Simulation summary

LDA gives 1L-NbOBr2 in the NbOI2-type phase (+4% in-plane biaxial strain, coherent polarization reversal, lattice parameters held fixed) (remark: not checked against measurements) a switching barrier of 81.47 meV per 8-atom cell.